a single Ru adatom on Cu(111) with W in a quarter of its top layer / r2SCAN+rVV10 (remark: not checked against measurements; the adatom is metastable, as it's lower once it enters or rearranges the surface; it may sink or react before it hops; the added element's arrangement is assumed) / surface migration energy by the hopping mechanism, easiest direction 0.670 eV / exchange diffusion barrier with a surface atom 0.677 eV
a single Mo adatom on Mo(211) / r2SCAN+rVV10 (remark: this method missed its lab check on barriers; the slab's magnetism may be an artefact) / surface migration energy by the hopping mechanism, easiest direction 0.624 eV / exchange diffusion barrier with a surface atom 1.249 eV
a single Ru adatom on Ru(0001) with Ni in a quarter of its top layer / r2SCAN+rVV10 (remark: not checked against measurements; the added element's arrangement is assumed) / surface migration energy by the hopping mechanism, easiest direction 0.707 eV
one Ru atom adsorbed on W(110) containing 25 at.% Ru in the topmost layer / DFT-PBEsol (remark: not checked against measurements; the added element's arrangement is assumed) / surface migration energy by the hopping mechanism, easiest direction 0.981 eV
lone Ru adatom on the Au-alloyed Ta(110) surface, with Au in 25% of top-layer sites / DFT-PBEsol (remark: not checked against measurements; the added element's arrangement is assumed) / surface migration energy by the hopping mechanism, easiest direction 1.278 eV / exchange diffusion barrier with a surface atom 0.837 eV